formula  space group  case  theory  mean distance to the nearest neighbour [Å]  distance between the film's outermost nuclei [Å]  shortest distance between two atoms [Å]
tetragonal Ti₅GeSb₂  I4/mcm  (101) facet, 9.2 Å thick film  r2SCAN meta-GGA  2.671  7.849  2.564
orthorhombic Ca₃Mg₂Ga  Cmmm  (100) facet, 8.0 Å thick film  r2SCAN meta-GGA  3.198  5.785  3.078
SrAu6Ge  R-3m  (11-20) surface, 10.3 Å film  r2SCAN meta-GGA  2.632  9.363  2.478
hexagonal IrZn₂Ge  P6₃/mmc  (0001) facet, 12.3 Å thick film  r2SCAN meta-GGA  2.502  10.59  2.399